Simulation summary

PBEsol on HSE06 geometries run on monoclinic zirconia, substitutional Au impurity at the Zr site, charge 0, spin 1/2, about C1 symmetry, nucleus: Zr with 7 O at 2.08 to 2.18 Å, 2.08 Å from the atom with the most spin (remark: this charge is never the stable one) finished: quadrupole coupling eQVzz/h of ⁹¹Zr = -39.6 MHz, net spin on the atom (in its Voronoi cell) = -0.016 electrons
DD-r²SCAN run on c-boron nitride, N antisite on the B site, spin-polarized, total moment 0 μB at charge state +2 and 1 μB at charge state +1 finished: mass-weighted displacement ΔQ between the charge states (+2/+1) = 1.71 amu^½ Å, largest displacement of an atom between the charge states (+2/+1) = 0.31 Å
r²SCAN on HSE06 geometries run on α-alumina [R-3c, #167], pair made of a substitutional C impurity at the Al site and a substitutional Si impurity at the Al site, charge -1, spin 1/2, about C1 symmetry, nucleus: O with 1 Si at 1.63 Å and 2 Al at 1.84 to 1.85 Å, 2.48 Å from the atom with the most spin (remark: in a test radical the isotropic part was over 25% off the all-electron value) finished: isotropic ¹⁷O hyperfine coupling a = -8.65 MHz, axial ¹⁷O hyperfine coupling b (A∥ = a + 2b) = -3.91 MHz
LAK on r²SCAN geometries run on a-In-Zn-O (cation ratio In:Zn = 2:1), O atom (bonded to 4 In; 3.06 Å from the defect) at an O vacancy holding two H (charge +2; as one H on metal and a hydroxyl; the missing O was bonded to 3 In and 1 Zn; nearest metals In at 2.1 Å, In at 2.1 Å, In at 2.6 Å, Zn at 2.9 Å and In at 3.2 Å) (remark: such values missed their lab check; a learned potential made the glass; the sign means little, as η is near 1) finished: quadrupole coupling C_Q of ¹⁷O = 1.86 MHz
HSE06 ΔSCF on r²SCAN+rVV10 geometries run on AlN(0001) surface with three F atoms per four surface Al atoms, surface Al atom (bonded to 3 N and F; 1.8 Å below the adsorbate-free surface's top heavy atom) beside intact adsorbed CO, coverage = 1.00/nm2 (remark: its lab check passed, but had no case like this; the slab has an unscreened polarization field; the slab's own field lowers the top's lines by roughly 0.55 eV against the substrate's; a bond of the surface opens) finished: core-level Al 2p3/2 binding-energy shift (relative to the substrate's own line) = 1.08 eV
r²SCAN+rVV10 run on amorphous SiC:H dielectric whose H atomic fraction is 42% (represented by Si40C44H60), reaction Si-C + HCl → Si-Cl + H-C of one molecule with one Si-C bond, for cleavage of one typical Si–C bond of length 1.92 Å, Si center bound to 4 C, departing C bound to 2 H and 2 Si, angles at C of 103°, 109° and 120° to the bond (remark: the glass is a bond-switching model) finished: zero-point correction to the energy of the molecule beside the bond before it reacts (relative to the free gas and the empty glass) = 0.09 eV, zero-point correction to the transition-state energy (relative to the free gas and the empty glass) = 0.02 eV, zero-point correction to the reaction energy (from the free gas and the empty glass) = 0.20 eV
HSE06 run on Ga vacancy near the SiO2/GaN interface, polar faces, depth 1.2 Å in GaN, interface 2 = N-polar (000-1) GaN meeting SiO2, 4 N nearest neighbours (remark: one site in one model; this method missed its lab check) finished: isotropic N-14 hyperfine coupling of the atom with the most spin (charge state +2) = 22.8 MHz
HSE06 run on wurtzite zinc oxide, substitutional Tc impurity at the Zn site, charge +1, spin 2, about Cs symmetry, nucleus: O with 3 Zn at 1.95 to 1.98 Å and 1 Tc at 2.19 Å, 2.19 Å from the atom with the most spin finished: isotropic ¹⁷O hyperfine coupling a = -21.0 MHz, axial ¹⁷O hyperfine coupling b (A∥ = a + 2b) = -2.21 MHz, quadrupole coupling eQVzz/h of ¹⁷O = -0.90 MHz, field-gradient asymmetry η = 0.42, net spin on the atom (in its Voronoi cell) = 0.158 electrons, net s spin on the atom (in its PAW sphere) = 0.010 electrons
LDA run on cation-codoped polar orthorhombic HfO2 containing Y (12.5% of cation sites) and Mo (6.25% of cation sites), stress-free, one Hf26Y4Mo2O64 SQS, homogeneous ferroelectric reversal, oxygen shifting across the cation planes via the Pbcm phase (remark: not checked against measurements) finished: energy of the reversed state relative to the start, with the dopants left in place = 2.3 meV per formula unit, spontaneous polarization (half the charge switched along c) = 70.2 μC/cm²
rev-vdW-DF2 run on single Mg-for-Si substitution 3.8 Å under the mixed Co–Si termination of CoSi2(110) (remark: this method missed its lab check on pure metals) finished: substitution energy (Mg taken from solid Mg, Si returned to solid Si) = 1.13 eV
r2SCAN run on amorphous phase of In-Ga-Zn-O with 1:1:4 cation stoichiometry, In atom (bonded to 5 O at 2.07 to 2.28 Å), non-defective cell, melt-quench realization 6 (remark: such values missed their lab check, which had only other elements; a learned potential made the glass) finished: quadrupole coupling C_Q of ¹¹⁵In = -276 MHz, field-gradient asymmetry η = 0.30
rev-vdW-DF2 run on TiN(111), with a full layer of O in the places of the next N, and H on one O in three, band of the bend of OH bonded to three Ti (2 modes per cell) at the reacting site before the step O-H* + SiMe3(NMe2) → O-SiMe3* + HNMe2, 0.9 nm² cell (remark: such values missed their lab check in r2SCAN+rVV10; an idealized termination) finished: harmonic wavenumber (intensity-weighted mean) = 612 cm-1
rev-vdW-DF2 run on reaction NH* → H* + N* on Sc/Si-terminated ScSi(010) (axes c < a < b) (remark: not checked against measurements) finished: reaction energy (each species adsorbed separately) = -0.03 eV
ωB97M-V/C-PCM//B3LYP-D4 run on aqueous-phase oxidation of GaCl2(H2O)-SbH2 (a model cluster for GaSb) with H2O2 at the Ga-Sb bond, 3 further explicit waters, etchant at 1 mol/L, a second alternative to the lowest path found, multistep oxidation (remark: this method missed its lab check; the vibrations don't confirm a saddle; probably too high, as this functional overestimates saddles with a long O-O bond; the metal has fewer neighbors than in many solids, so may react far more easily than its film; the metal may hold too few waters; ωB97M-V's barriers on metals are below measured ones) finished: Gibbs energy barrier at 25 °C (largest rise from the reactants or any minimum reached first) = 120.3 kJ/mol
r²SCAN+rVV10 run on bare aluminum (111) substrate, band of the twist of CH2 bonded to C and Ru (mixed with the rock of CH2 bonded to C and Ru; the lower in wavenumber of 2 such; one mode per cell) at the reacting site after the step Ru(dmbd)(CO)3 → Ru(dmbd)(CO)2* + CO* (dmbd = 2,3-dimethylbutadiene), 1.1 nm² per periodic cell (remark: not checked against measurements; the product may have lower forms) finished: infrared intensity (per cell, field normal to the surface) = 0.2 km/mol
optB88-vdW//rev-vdW-DF2 run on ScBr3 adsorbed on the (111) face of Al3Sc terminated by both aluminum and scandium and already bearing 10.3 scandium adatoms per square nanometer, slab cell with a surface area of 1.16 nm² (remark: the same calculation in rev-vdW-DF2 missed its lab check on clean surfaces; an adsorbed state may be short-lived; it may split as it lands) finished: adsorption energy (negative if bound) = -4.41 eV, change in adsorption energy from the clean surface (positive if weaker) = -1.12 eV
r²SCAN on r²SCAN+rVV10 geometries run on hexagonal 2H-MoTe2 (P63/mmc) with Te sites 1% occupied by P (2.6×10²⁰ dopants/cm³), bulk layered material, ordered neutral dopants, lattice constants fixed at pristine r2SCAN+rVV10 values, SOC neglected (remark: not checked against measurements) finished: calculated band gap of the undoped host = 0.879 eV, calculated gap between the doped cell's filled and empty bands (at the sampled k-points) = 0.209 eV
HSE06 run on diamond cubic Si [Fd-3m], Se on Si's site next to interstitial Cl, charge 0, spin 1/2, about Cs symmetry, nucleus: Si with 3 Si at 2.33 to 2.36 Å and 1 Se at 2.46 Å, with the most spin, mean of 2 alike (remark: probably depends on the cell's size; sensitive to the k-mesh; the isotropic part lacks core polarization) finished: principal ²⁹Si hyperfine value (smallest in size) = -0.64 MHz, principal ²⁹Si hyperfine value (middle in size) = -0.72 MHz, principal ²⁹Si hyperfine value (largest in size) = -19.5 MHz
r²SCAN+rVV10 run on InGaZnO4 (amorphous, surface OH: 6.9 nm⁻²), band of the In-O stretch of OH bonded to In and Zn (mixed with the Al-O stretch of O bonded to Al, Ga and In; Ga-O stretch of O bonded to Al, Ga and In; 2 modes per cell) at the reacting site after the step O-H* + O-AlMe2* → (O)2AlMe* + CH4 (earlier: AlMe3 monomer binds at O-H and loses Me as CH4), 1.2 nm² per periodic cell (remark: such values missed their lab check in r2SCAN+rVV10; one small patch, and a learned potential made the glass; noisy force constants; the product may have lower forms) finished: harmonic wavenumber of the band's lowest mode = 464 cm-1, harmonic wavenumber of the band's highest mode = 477 cm-1, harmonic wavenumber (as seen by a field normal to the surface) = 468 cm-1, harmonic wavenumber (as seen by a field parallel to the surface) = 473 cm-1
r²SCAN-D4//ωB97X-D3(BJ) run on gas-phase proton-transfer reaction NbCl3I2 + HI → NbCl2I3 + HCl (remark: the same calculation in ωB97M-V missed its lab check on activation energies) finished: activation enthalpy at 298 K (from separated reactants, singlet path) = 16.8 kJ/mol
r2SCAN run on zinc-blende SiC (3C, F-43m) containing 7.6×10²⁰ Be atoms/cm³ in place of 1.56% of the Si atoms, ordered doping, neutral 3m-symmetry centers, lattice parameters constrained to undoped r2SCAN values, excluding spin-orbit coupling (remark: not checked against measurements; another form is close in energy, and other methods may prefer it) finished: Fermi level below the valence band edge (undoped host with as many holes in jellium) = 0.096 eV
PBEsol run on alpha-germanium, pair made of a substitutional C impurity and a substitutional Sn impurity, at the measured lattice, charge 0, C3v symmetry, local vibrational mode: the 2nd highest of 2 finished: harmonic wavenumber (64-site cell, one k-point) = 482 cm-1
ωB97M-V/SMD//B3LYP-D4 with 12 explicit outer waters run on the aqueous equilibrium [Hf(OH)4(H2O)2] + C8H6O4 ⇌ [Hf(C8H4O4)(OH)2(H2O)3] + H2O, ligand, in any protonation state: phthalate (remark: not checked against measurements, and ωB97M-V/SMD's mean absolute error on binding constants is 2.5 log units) finished: log10 of the equilibrium constant at 25 °C = 6.3, standard Gibbs energy of reaction at 25 °C = -36.0 kJ/mol
ωB97M-V without VV10//ωB97X-D3(BJ) run on gaseous PdH(hfac), name: (hexafluoroacetylacetonato)hydridopalladium (remark: not checked against measurements) finished: mean static electronic polarizability = 15.9 Å³